Calculated properties

crystal  symmetry  system  method  remark  result
bare Ir(111)  -  band of the umbrella of CH3 bonded to Al (one mode per cell) at the reacting site before the step Cl* + AlMe2* → AlMe2Cl (earlier: AlMe2Cl monomer dissociates at its bond to Cl), 1.0 nm² cell  DFT-PBEsol  such values missed their lab check in r2SCAN+rVV10  harmonic frequency ω 1136 cm^-1
short-circuited W(110)/Pca2_1-Hf0.5Zr0.5O2(001)/W(110) heterostructure  -  8 cation planes thick, ordered alloy, bcc W strained to fit the film, abrupt single-domain model, polarization counted from cubic fluorite, with 1/6 O removed for each outermost cation at its top interface, at the top electrode  PBEsol on r2SCAN+rVV10 geometries  the same calculation in r2SCAN+rVV10 missed its lab check; includes any change in the interface's bonding  ΔφBn on switching P from pointing toward the electrode to pointing away from it -0.34 eV
CF2 adsorbed on hydroxylated α-Al2O3(0001), with 5.1 terminal OH and 5.1 bridging OH per nm²  -  associative (non-dissociative) adsorption at 0.73 nm⁻²  HSE06-D3//r2SCAN+rVV10  not checked against measurements; at best metastable, as a reacted form is lower in r2SCAN+rVV10; a bond of the surface opens  E_ads (negative for stable adsorption) -1.06 eV
a-InZnO (In:Zn = 1:5)  -  O atom (neighbours Zn at 1.97 Å (which has 4 O), Zn at 1.98 Å (4 O), Zn at 2.00 Å (3 O), In at 2.14 Å (5 O); 3.66 Å from the defect) at an O vacancy (charge 0; the missing O was bonded to 1 In and 3 Zn; nearest metals Zn at 1.6 Å, Zn at 1.7 Å, In at 2.2 Å, Zn at 2.6 Å and Zn at 3.1 Å), spectral broadening 1 eV, measured ZnO peak used as the energy calibration standard  r2SCAN with half a core hole  not checked against measurements; a learned potential made the glass  O K-edge absorption cross section at the 1st of 4 peaks 0.78 Mb; σ_peak (O K-edge, 2nd of 4 peaks) 1.03 Mb; maximum cross-section of the 3rd of 4 peaks in the O K-edge absorption spectrum 0.63 Mb; O K-edge NEXAFS peak height (absolute cross section, 4th of 4 peaks) 0.66 Mb
N substituting for O, with H added, near the a-SiO2/a-InGaZnO4 interface  -  z = 3.0 Å into amorphous InGaZnO4, with z = 0 at interface 1  HISS  one site in one model; shallow levels aren't counted; the passivant doesn't stay bonded at the defect; includes a wider rearrangement of the stack; a more oxidized form may be more stable  stable charge state at the a-InGaZnO4 VBM 6 e; stable charge state at the CBM of amorphous InGaZnO4 0.00 e
the aqueous cleavage of the Si-B bond of Si(OH)3-BH3⁻ (a cluster model of boron-doped silicon) by F⁻  -  3 further explicit waters, etchant at 1 mol/L, dissociative path  DLPNO-CCSD(T)/CBS//B3LYP-D4 plus ωB97M-V/SMD solvation  this method missed its lab check; continuum solvation is poor at so high a charge  G_rel of the reactant complex (RC) at 25 °C, with the infinitely separated reactants set to zero 36.2 kJ/mol; free energy of TS1 (H transfer) relative to isolated reactants at 25 °C 157.3 kJ/mol; free energy of INT1 (bond still intact) relative to isolated reactants at 25 °C 55.1 kJ/mol; free energy of the second transition state (3 hydrogen transfers) with respect to the isolated reactants at 25 °C 95.2 kJ/mol; G_IM2 − ΣG(isolated reactants) at 25 °C (bond-cleaved intermediate with the vacated site unoccupied) 55.8 kJ/mol; ΔG(TS3, Si–F formation) vs. separated reactants at 25 °C 84.3 kJ/mol
orthorhombic BePd3  Cmcm  -  RPBE  not checked against measurements  a-axis Drude plasma energy squared 33.1 eV²; square of the intraband plasma energy along the b axis 23.7 eV²; c-axis Drude plasma energy squared 18.6 eV²
clean Nb(110)  -  ordered monolayer of the thiol C6H6S (R-SH → RS* + ½ H2, R = phenyl), surface density 4.34 molecules per nm², 2 in each cell  r2SCAN+rVV10 on rev-vdW-DF2 geometries  this kind of calculation missed its lab check; such changes were mostly too negative  WF shift vs. uncoated substrate -1.99 eV
CH2C(O)CHCCH(ad) → CH2CCHCCH(ad) + O(ad) on Al/Ir-terminated IrAl(110) precovered with 11.7 × 10¹⁴ Al atoms/cm²  -  slab cell with a surface area of 1.02 nm²  optB88-vdW//rev-vdW-DF2  the same calculation in rev-vdW-DF2 missed its lab check on clean surfaces' barriers  transition-state energy relative to that on the clean surface, both referenced to the gas phase -1.43 eV
o-hafnium oxide  Pca2_1  complex of Y on the Hf site and C on the O site, charge 0, spin 1/2, on the O site with 4 Hf at a mean 2.18 Å, about C1 symmetry, nucleus: O with 2 Hf at 1.99 to 2.11 Å and 1 Y at 2.26 Å, 2.62 Å from the atom with the most spin  DFT-HSE06  the electron may be partly the host's own  principal component of A(¹⁷O) with the smallest absolute value -13.0 MHz; ¹⁷O HFC principal value Aii (second largest in magnitude) -13.2 MHz; oxygen-17 hyperfine interaction tensor eigenvalue farthest from zero -29.7 MHz; A_iso^core(¹⁷O) 4.10 MHz
Si0.5Ge0.5(001)/SiO2 interface with Si0.5Ge0.5 pseudomorphically strained to Si  -  Si dangling bond (backed by two Si and one Ge, a model of the Pb1 centre) near the interface, 1.0 Å into the Si0.5Ge0.5 from interface 1, total charge 0, reaction: Si• + NH3 → Si-NH2 + H  r2SCAN+rVV10  one path at one site in one model; the bonds that change differ from those named; the released atom ends up bonded, not free; not checked against measurements  initial-state energy, EIS, with the lone neutral dangling bond and NH3 in the gas phase as the energy zero -0.25 eV; transition-state energy relative to the isolated neutral dangling bond and gas-phase NH3 1.43 eV
TiN(001)/a-HfO2/TiN(001) MIM structure  -  Ti atom (bonded to 1 O at 2.01 Å and 5 N at 2.05 to 2.14 Å; bonded to the added O; in the electrode's outer plane) at interstitial O (1.9 Å into the amorphous HfO2 from the electrode's outer plane) in a stack  r2SCAN ΔSCF  atoms' shifts narrowly missed their lab check; one small model of the interface; the stack has a lower, rebuilt form; includes a wider rearrangement of the stack; atoms move off their sites  Fermi-level-referenced Ti 2p3/2 binding energy (calibrated with one measured line) 455.19 eV; ΔBE of Ti 2p (reference: mean line inside the electrode, defect absent) 0.01 eV
the reaction 1/2 [RuCl2(CO)3]2(g) + 3 [Al(CH3)2Cl]2(g) → RuAl2(s) + 4 Al(CH3)Cl2(g) + 3 CO(g) + 8 CH3(g)  -  -  CCSD(T) with measured sublimation enthalpies and rev-vdW-DF2's formation energy of the solid  -  enthalpy change of the reaction at 298 K 15.78 eV
S substituting for Mo at the coincidence interface of tetragonal MoSi2(110) with O-terminated α-quartz SiO2(0001)  -  one impurity atom per 1.59 nm², near-coincidence match of 9:7 surface cells, in-plane rotation 19°, misfit accommodated by straining SiO2 4.4% and 4%  DFT-r2SCAN  not checked against measurements; an idealized interface, with no sites tried inside the SiO2; the partner has distorted  solute segregation energy to the energetically preferred site from a substitutional site in bulk MoSi2 (negative if bound) -6.41 eV
wurtzite AlN  P63mc  interstitial Mg, neutral  DFT-HSE06  -  Mg self-force constant along the softest principal axis 12.4 eV/Å²; Mg self-force constant in the principal direction of intermediate stiffness 13.5 eV/Å²; on-site spring constant k_max of magnesium in the direction of greatest stiffness 18.8 eV/Å²
gaseous W(OH)4  -  name: tetrahydroxotungsten  G0W0@ωB97X-D3(BJ)//ωB97X-D3(BJ)  not checked against measurements  vertical ionization energy from occupied level 1 (counted from the HOMO, degenerate levels as one) 7.0 eV; vertical ionization energy from occupied level 2 (counted from the HOMO, degenerate levels as one) 11.4 eV; vertical ionization energy from occupied level 3 (counted from the HOMO, degenerate levels as one) 11.7 eV; vertical ionization energy from occupied level 4 (counted from the HOMO, degenerate levels as one) 12.2 eV; vertical ionization energy from occupied level 5 (counted from the HOMO, degenerate levels as one) 12.6 eV; vertical ionization energy from occupied level 6 (counted from the HOMO, degenerate levels as one) 13.1 eV